At the HSE level, InCoI3 (C2/m) (using the InMnI3 cell parameters) shows a theoretical band gap of 2.28 eV.